Calculated properties

α-Ga2O3 in R-3c, Ca on Ga's site / DD-RSH-CAM / distance from the Ca atom to its nearest neighbour, O (charge +2): 2.17 Å / displacement of the Ca atom from the lattice site (charge +2): 0.17 Å / distance from the Ca atom to its nearest neighbour, O (charge +1): 2.13 Å / displacement of the Ca atom from the lattice site (charge +1): 0.16 Å / distance from the Ca atom to its nearest neighbour, O (charge -1): 2.13 Å / displacement of the Ca atom from the lattice site (charge -1): 0.17 Å
HfZrO4 in P-1, Ca on Hf's site, an ordered alloy / DFT (r2SCAN) (remark: this charge state isn't settled) / distance from the Ca atom to its nearest neighbour, O (charge +1): 2.22 Å / displacement of the Ca atom from the lattice site (charge +1): 0.27 Å
MgZnO2 in Pmc2_1, substitutional Ca impurity at the Zn site, alloy with ordered site occupancies / DD-RSH-CAM (remark: this charge state isn't settled) / distance from the Ca atom to its nearest neighbour, O (charge +2): 2.11 Å / displacement of the Ca atom from the lattice site (charge +2): 0.51 Å / distance from the Ca atom to its nearest neighbour, O (charge 0): 2.17 Å / displacement of the Ca atom from the lattice site (charge 0): 0.07 Å